Computed values

compound & space group & theory & Drude plasma energy ħΩ_p [eV] & root-mean-square Fermi velocity [×10⁵ m/s] & ρ_0 × λ [×10⁻¹⁶ Ω m²] & lowest plasma frequency ω_p [eV] & ħω_p (max) [eV] & ρ × λ (best axis) [×10⁻¹⁶ Ω m²] \\
\hline
W5P4 & I4/m & r2SCAN meta-GGA & 3.86 & 5.34 & 18.0 & 2.67 & 5.52 & 8.68 \\
UCr2Si2 & I4/mmm & r2SCAN meta-GGA & 1.99 & 1.73 & 29.6 & 1.63 & 2.14 & 24.7 \\
Al2Pd3Y & P6/mmm & r2SCAN meta-GGA & 5.54 & 6.59 & 11.4 & 4.05 & 7.70 & 6.64 \\
CuGe4Hf4 & C2/m & r2SCAN meta-GGA & 3.25 & 4.39 & 21.8 & 2.89 & 3.55 & 18.2 \\